* NaCu2H3S2O10 (space group C2/m, monoclinic): DFT-r2SCAN formation energy per atom -1.33 eV per atom
* AcZrAsO2 (space group Cmcm, orthorhombic): DFT-r2SCAN Ac-site Vzz 30.4 ×10²¹ V/m², ηQ(Ac) 0.73, Zr-site Vzz -26.8 ×10²¹ V/m², ηQ(Zr) 0.00, magnitude of the Zr quadrupole coupling constant 114 MHz, maximum zirconium nuclear quadrupole resonance (NQR) frequency 34.2 MHz
* Sc2RhAu (space group P4/mmm, tetragonal): DFT-r2SCAN average atomic basin volume of scandium from Bader analysis 10.6 Å^3, average atomic basin volume of rhodium from Bader analysis 24.9 Å^3, average atomic basin volume of gold from Bader analysis 26.0 Å^3
* Ni4RhPt (space group P4/mmm): DFT-r2SCAN modulus of the Ni atomic spin moment with SO coupling 0.88 μ_B, modulus of the Rh atomic spin moment with SO coupling 0.87 μ_B, modulus of the Pt atomic spin moment with SO coupling 0.27 μ_B, net spin magnetisation including spin-orbit coupling 4.34 μB per formula unit